{"formula": "orthorhombic Mg₃GaSn₄", "sg": "Pmmm", "case": "Sn_Ga×, 32-atom cell, from the pure elements", "xc": "DFT-LDA", "remark": "doubtful: it includes the strain energy of another functional's geometry", "E_f [eV]": 0.09}
{"formula": "La4GaSn3", "sg": "Pmm2", "case": "Si substituting for Ga, 1 in 4", "xc": "r²SCAN", "lattice constant a [Å]": 4.389, "b lattice parameter [Å]": 4.800, "cell length c [Å]": 11.87, "average distance from the impurity site to the 2 nearest atoms [Å]": 2.883, "relative variation of the volume per atom [%]": -0.517}
{"formula": "cubic NiHg₄", "sg": "Im3̄m", "case": "Hg_Ni×, 25-atom cell", "xc": "r²SCAN", "mean radial shift ⟨Δr⟩ of the defect's first neighbours (negative if inward) [Å]": 0.135, "maximum host-atom displacement Δr_max [Å]": 0.138}
{"formula": "Ti3Zn3N", "sg": "Fd-3m", "case": "Cd substituting for Zn (12-fold site), 1 in 12", "xc": "PBEsol+DMFT", "largest persistent d-electron local moment in the paramagnet [μB]": 0.256, "largest equal-time local magnetic moment of any d shell [μB]": 1.640}
{"formula": "orthorhombic In₂PSb", "sg": "Ima2", "case": "(010)-oriented surface, 11.0 Å film", "xc": "r²SCAN", "CBM depth below vacuum [eV]": 4.01}
{"formula": "monoclinic CuAg₂TaSSe₃", "sg": "Cm", "xc": "r²SCAN", "mean atomic volume [Å^3/atom]": 26.8}
{"formula": "orthorhombic Ag₅Au₃Al₆", "sg": "Amm2", "xc": "GGA-PBEsol", "remark": "doubtful: the cell and its end members may not have kept one structure", "mixing energy relative to Au₄Al₃ and Ag₄Al₃ in the I4/mmm structure [meV atom⁻¹]": -5.197}
{"formula": "monoclinic BaScCuSe₃", "sg": "P2₁/m", "case": "(010)-oriented surface, 4.0 Å film", "xc": "AM05", "ionisation energy [eV]": 5.01}
{"formula": "YAg7Al5", "sg": "C2", "case": "neutral Ag-on-Al antisite (site 3 of 3), 26-atom cell, from the pure elements", "xc": "r²SCAN", "E_f [eV]": 0.37}
{"formula": "LuCu2Si2", "sg": "I4/mmm", "case": "(100) surface, 3.9 Å film", "xc": "GGA-PBEsol", "work function [eV]": 4.24}
{"formula": "cubic TiTaWAl", "sg": "F4̄3m", "case": "(110)-oriented surface, 4.5 Å film", "xc": "HSE", "remark": "doubtful: it includes the strain energy of another functional's geometry", "specific surface energy [J/m²]": 2.56}
{"formula": "La2PTe", "sg": "R3m", "case": "(11-20) surface, 4.2 Å film", "xc": "BEEF-vdW", "work function [eV]": 3.40}